Q: What does DFT-r2SCAN give for BaAgSn3 [I4mm]?
A: The bare intraband plasma frequency ħω_p is 4.61 eV, the minimum Drude plasma frequency over polarization directions is 2.00 eV, the lowest-energy plasmon is 10.99 eV, the −ε′/ε″ (633 nm) is 0.01, the solar energy absorption of an opaque layer is 39 % and the T_lum (film thickness 10 nm) is 23 %.

Task: estimate the DFT-r2SCAN result for BGeNb2 [No. 194].
Answer: bare intraband plasma frequency ħω_p 4.54 eV, minimum Drude plasma frequency over polarization directions 3.44 eV, lowest-energy plasmon 19.54 eV, solar energy absorption of an opaque layer 48 %, T_lum (film thickness 10 nm) 23 % and spectral extent of optical hyperbolicity 0.00 eV

Q: What does DFT-r2SCAN give for Al4CuGa [No. 12]?
A: The bare intraband plasma frequency ħω_p is 9.57 eV, the minimum Drude plasma frequency over polarization directions is 8.94 eV, the lowest-energy plasmon is 15.58 eV, the −ε′/ε″ (633 nm) is 1.2, the solar energy absorption of an opaque layer is 14 % and the T_lum (film thickness 10 nm) is 9 %.

Task: estimate the DFT-r2SCAN result for Ni14Si3Zr2 [No. 166].
Answer: bare intraband plasma frequency ħω_p 2.63 eV, minimum Drude plasma frequency over polarization directions 2.45 eV, lowest-energy plasmon 17.66 eV, −ε′/ε″ (633 nm) 0.45, solar energy absorption of an opaque layer 33 % and T_lum (film thickness 10 nm) 22 %